Computed values

formula & case & theory & remark & result \\
\hline
clean (110) facet of Mo & MoCl5 adsorbed on a full inhibitor layer of 1-octanethiol (bound by OctSH → C8H17S* + ½ H2; 5.9 per nm²), 1.54 nm² cell & transition-state theory on optB88-vdW//r²SCAN+rVV10 & not checked against measurements; the adsorbed precursor is ionized, so this holds only at about one per cell; with estimated vibrations & Arrhenius activation energy of molecular desorption at 400 °C 1.06 eV; log10 of the rate coefficient for molecular desorption in s⁻¹ at 250 °C 6.6; log10 of the rate coefficient for molecular desorption in s⁻¹ at 400 °C 8.9; log10 of the rate coefficient for molecular desorption in s⁻¹ at 550 °C 10.4 \\
single gas-phase pair of neutral Al and Sn atoms & lowest electronic state found & scalar-relativistic r²SCAN & the basis may hold a barely bound electron too tightly & HOMO energy at 0.4 Å -0.51 eV \\